ensemble Monte Carlo (on r²SCAN's valleys corrected by HSE06) gives In2AlP3 (I-4m2, No. 119) a 600 K electron drift velocity under an applied field of 100 kV/cm of 0.73 10⁷ cm/s.
ensemble Monte Carlo (on r²SCAN's valleys corrected by HSE06) predicts that Ba4SrO5 (R-3m) (bands: hse06, direction: fastest, kelvin: 600, field: 100, length: 50) has a 600 K electron drift velocity under an applied field of 100 kV/cm of 0.13 10⁷ cm/s, an average electron energy at 100 kV/cm and 600 K of 0.080 eV, a transient electron drift velocity averaged over the initial 50 nm at 100 kV/cm and 600 K of 0.13 10⁷ cm/s and a longitudinal electron mobility (∥ E, Monte Carlo, 600 K) of 13 cm² V⁻¹ s⁻¹.